Computed values

formula, symmetry, case, method, remark, vacuum work function [eV], measured
ReSTe, F-43m, "(001) surface, 5.0 Å film", PBE, -, 4.7, -
ZnNa6Ge2(010) surface, #12, t_film = 7.8 Å, PBEsol, -, 3.1, -
Ga3AsSb2(100) surface, #119, t_film = 6.3 Å, PBE, doubtful, 4.6, -
SrSi2, P4132, "(001) surface, 4.9 Å film", r²SCAN, -, 3.3, -
ordered W0.5Mo0.5O3, #38, "ultrathin sheet, 1 monolayer", LDA, doubtful, 8.8, -
NiFeB2, -, "(010)-oriented film, about 7 Å thick, orientation given in the ordered crystal's axes, with cobalt in place of the outermost iron", r²SCAN, doubtful, 4.9, -
Bi2Sb2SeTe5, -, "neutral Bi vacancy defect (next to 2 Se and 4 Te) in a sheet, supercell of 20 atoms", r²SCAN, doubtful, 5.2, -
Cu2InSb(11-20) surface, #187, t_film = 12.6 Å, r2SCAN+rVV10, -, 4.5, -
AgCo(11-20) surface, #187, t_film = 6.8 Å, LDA, -, 4.6, -
Mg, Fm-3m, "(001) surface, 6.8 Å film", PBE, -, 3.4, "Mg (P63/mmc): work function = 3.68 eV (polycrystal, photoelectric)"
CaSi, -, "(001) film, about 10 Å thick, with Sr for the outermost Ca", PBE, -, 2.9, -
WC(001) surface, #63, t_film = 5.9 Å, PBEsol, -, 4.4, WC (P-6m2): work function = 3.6 eV (Richardson constant 2.7 A/cm2K2)
GaCo, -, "(110)-oriented film, approximately 12 Å thick, with Ti on the outermost Ga sites", r²SCAN, -, 4.8, -
BiMn(10-10) surface, #194, t_film = 7.3 Å, r²SCAN, -, 4.4, -
AlCu4(10-11) surface, #166, t_film = 4.5 Å, r²SCAN, -, 4.4, -
AlMoTiC(11-20) surface, #164, t_film = 7.6 Å, PBEsol, -, 3.7, -